DFT results

Crystal, Space group, System, Method, Result
HfTe2, #164, -, DFT (r2SCAN), density of states within about 0.4 eV of the Fermi level 0.218 states/eV per atom
w-BAs, -, "S dopant on an As site, -2% (0001) epitaxial strain, dopant fraction 1/18", MACE-MPA-0 (machine-learned potential), substitution energy 0.07 eV
Sc2InAl2N5, #8, "neutral Al vacancy (6-fold site), supercell size: 30 atoms", DFT (PBE), mean outward shift of the defect site's first shell of neighbours 0.222 Å; largest shift of a host atom 0.574 Å
Na2Ga2Si3GeO12, #1, -, MACE-MPA-0 (machine-learned potential), shear modulus (Hill average) 58.96 GPa; Young's modulus (Hill average) 149.3 GPa; highest zone-centre vibration of the computed cell 1001 cm⁻¹; energy of mixing from NaGaSi2O6 and NaGaGe2O6 in the C2/c structure 3.119 meV/atom; Poisson's ratio (Hill average) 0.266; longitudinal speed of sound in a polycrystal 6.830 km/s